DFT results

compound	symmetry	case	functional	result
Zr5Rh2In4	Pbam	-	r2SCAN	formation energy -0.65 eV per atom
KGaI4	P21/c	-	HSEsol	formation energy -0.97 eV per atom
KCaInSb2	I-4m2	-	r2SCAN+rVV10	net magnetic moment 0.00 μB per atom
NaIrSe2	R-3m	-	r2SCAN+rVV10	net magnetic moment 0.00 μB per atom
ScSeCl	Pmmn	-	PBE	volume 28.8 Å³ per atom
lanthanum tungsten nitride (LaWN3)	R-3c	without spin polarization	PBE	shear modulus 59 GPa; Young's modulus 163 GPa
MgOsGe2	Cmcm	temperature: 1200	PET-MAD, by classical dynamics	mean linear thermal expansion from 300 K to 1200 K in dynamics under a universal potential 20.5 10⁻⁶/K
RbICl4	I4/mcm	-	r2SCAN+rVV10	formation energy -1.03 eV per atom
Pb2Cl3F	C2	-	HSE06	net magnetic moment 0.00 μB per atom
Rh2ZrGa	I4/mmm	-	PBE	bulk modulus 181 GPa
BaVO3	P4mm	-	r2SCAN+U	density 6.16 g/cm³
RbClO3	R3m	-	r2SCAN	net magnetic moment 0.00 μB per atom